| Crystal | Symmetry | Case | Theory | Remark | Result |
|---|---|---|---|---|---|
| amorphous In-Ga-Zn-O (In:Ga:Zn = 1:3:2) | - | Ga atom (bonded to 4 O at 1.80 to 1.89 Å), defect-free, melt-quenched sample 3 | HSE06 on r²SCAN geometries | such values missed their lab check; a learned potential made the glass | quadrupole coupling C_Q of ⁷¹Ga 22.9 MHz |
| amorphous SiO2 with 4.1 OH per nm² | - | HfCl4 adsorbed on a full inhibitor layer of CF3COOH (bound by CF3COOH + OH* → C2O2F3* + H2O; 3.4 per nm²), 1.45 nm² cell | transition-state theory on rev-vdW-DF2//r²SCAN+rVV10 | not checked against measurements; one patch of a glass that a learned potential made; the slab has a lower form; with estimated vibrations | log10 of the rate constant of molecular desorption in s⁻¹ (150 °C) 12.0 |
| aqueous acid–base equilibrium [TaO(OH)3(H2O)2] ⇌ H⁺ + [TaO(OH)4(H2O)]⁻ | - | - | DLPNO-CCSD(T)/CBS//B3LYP-D4 plus ωB97M-V/SMD solvation with no outer waters and a literature proton hydration energy | the same calculation in ωB97M-V/SMD missed its lab check; the method's mean absolute error on like measurements is 4.4 log units | pKa at 25 °C 7.6 |
| reaction CH2C(C)CH* + O* → CH2C(C)C* + OH* on the Ru(10-15) surface | - | - | optB88-vdW//rev-vdW-DF2 | not checked against measurements | reaction energy (each species adsorbed separately) 0.36 eV |
| the gas-phase dissociative electron attachment e⁻ + AlCl(SH) → AlCl⁻ + SH | - | - | r²SCAN-D4//ωB97X-D3(BJ) | not checked against measurements | thermochemical threshold energy at 0 K 1.98 eV |
| gaseous Mo(EtCp)2H⁻ | - | singlet, anion of: bis(ethylcyclopentadienyl)hydridomolybdenum | ωB97X-D3(BJ) | - | zero-point energy 7.836 eV |
| MnP-type PtGe | Pnma | r2SCAN structure, axes b < a < c | r²SCAN + Boltzmann transport with a constant mean free path | not checked against measurements | transverse orbital magnetoresistance Δρ/ρ (averaged over three axes, with field times mean free path at 100 T nm) 1.2 %; transverse orbital magnetoresistance Δρ/ρ (averaged over three axes, with field times mean free path at 1000 T nm) 37 %; longitudinal orbital magnetoresistance Δρ/ρ (averaged over three axes, with field times mean free path at 100 T nm) 0.48 %; longitudinal orbital magnetoresistance Δρ/ρ (averaged over three axes, with field times mean free path at 1000 T nm) 9.5 % |
| amorphous InGaZnO4 | - | Zn atom (bonded to 4 O; to 5 O without the defect; 2.59 Å from the defect) at an O vacancy (charge +2; the missing O was bonded to 2 In and 2 Zn; nearest metals Zn at 2.0 Å, In at 2.2 Å, In at 2.5 Å, Zn at 2.6 Å and Ga at 3.1 Å) | r2SCAN | not checked against measurements; a learned potential made the glass; includes a lasting rearrangement of the glass; without the cell's charged background, about 0.2 eV higher per unit of positive charge; with the core hole its sign may differ | initial-state Zn 1s binding-energy shift (relative to its element's mean in the defect-free film) 0.29 eV; initial-state Zn 1s binding-energy shift (relative to the same atom without the defect) 0.42 eV |